compound; symmetry; system; theory; remark; result
monoclinic arsenic(III) selenide; P21/c; Cu_i; r²SCAN+rVV10 with HSE06 band edges; a lower state may be missing; "highest stable charge 1 e; lowest stable charge -1 e"
H3PO4-mediated Si–N bond scission in the SiBN model cluster Si(NH2)3-NHBH2 in water; -; 3 extra explicit H2O, [etchant] = 1 M, associative pathway; PBE0-D3(BJ)/SMD//B3LYP-D4; "this method missed its lab check; the change with temperature is unreliable; probably overstates the barrier, as another protonated group would leave first; ωB97M-V's Si-N barriers are far below those from measured etch rates"; "log10 of the Eyring rate per bond in s⁻¹ (80 °C, 1 mol/L of etchant) -1.7; log10 of the Eyring rate per bond in s⁻¹ (160 °C, 1 mol/L of etchant) 1.0"
CH2CN(CH2)CH2* dissociation to CH2CNCH2* + CH2* on NiSi2(111)-Si; -; -; RPBE//rev-vdW-DF2; -; activation barrier from the adsorbed reactant 1.76 eV
antipolar Hf0.5Zr0.5O2 (orthorhombic, Pbca, No. 61) with site occupancies of 3.12% Al (cation) and 1.56% F (anion); -; relaxed lattice parameters and positions (zero stress), one Zr16Hf15AlO63F SQS, no configurational averaging; DFT-LDA; not checked against measurements; "shortest edge of the pseudocubic cell 4.960 Å; middle edge of the pseudocubic cell 5.010 Å; longest edge of the pseudocubic cell 5.185 Å"
H3PO4-assisted Si-O hydrolysis step in aqueous etching of SiO2 (modeled by the Si(OH)3-OSiF3 cluster); -; explicit solvation by 3 further H2O, 1 mol dm⁻³ etchant, associative mechanism as an alternative to the lowest route found; r²SCAN-D4/SMD//B3LYP-D4; this method missed its lab check; Gibbs energy barrier at 25 °C (largest rise from the reactants or any minimum reached first) 69.1 kJ/mol
quartz (silicon(IV) oxide); P3221; N_i, 0 charge state, S = 1/2, symmetry close to C1; PBEsol on HSE06 geometries; -; "net spin on all the N atoms 0.37 electrons; net spin on all the O atoms 0.60 electrons; net spin on all the Si atoms 0.03 electrons"
hydrogen-terminated Si(110) surface; -; reaction H* + H* → H2(g) (recombinative desorption) at two bonded surface atoms (Si-H and Si-H), surface supercell of 1.25 nm²; HSE06-D3(BJ)//r²SCAN+rVV10 with a CCSD(T) cluster correction; not checked against measurements; "reaction energy (to the separated products) 2.27 eV; reaction energy (to the adsorbed products, before desorption) 2.21 eV; desorption energy of the gaseous product 0.06 eV"
the gas-phase protolysis BBr3 + N2H4 → BBr2NHNH2 + HBr; -; -; ωB97X-D3(BJ); -; "activation entropy at 298 K and 1 bar (from separated reactants, singlet path) -158.3 J/(mol K); zero-point contribution to the activation enthalpy (from separated reactants, singlet path) -0.9 kJ/mol"
gas-phase dissociative electron attachment e⁻ + PH2Ph → PHPh + H⁻; -; -; r²SCAN-D4//ωB97X-D3(BJ); not checked against measurements; thermochemical threshold energy at 0 K 2.39 eV
MoO(NH)Cl4 adsorbed on Mo/N-terminated β-Mo2N(001); -; -; rev-vdW-DF2; -; "net Bader charge on the adsorbate -2.38 e; work function change on adsorption (one adsorbate per 1.08 nm²) 1.18 eV; highest harmonic wavenumber of the adsorbate 3357 cm-1"
single gas-phase pair of neutral B and Si atoms; -; collision: head-on, energy: CM frame, electronic state: lowest found; scalar-relativistic LDA; not checked against measurements; "distance of closest approach (at 1 eV) 1.365 Å; distance of closest approach (at 3 eV) 1.302 Å; distance of closest approach (at 10 eV) 1.154 Å; distance of closest approach (at 30 eV) 0.921 Å; distance of closest approach (at 100 eV) 0.643 Å; distance of closest approach (at 300 eV) 0.4452 Å"
adlayer of MoCp on Mo/Si-terminated tetragonal MoSi2(110); -; A = 1.25 nm²; rev-vdW-DF2; "not checked against measurements; the surface itself rearranges"; mean formation energy per adsorbate (3.2 per nm², against Mo(s), CH4(g) and H2(g)) 4.76 eV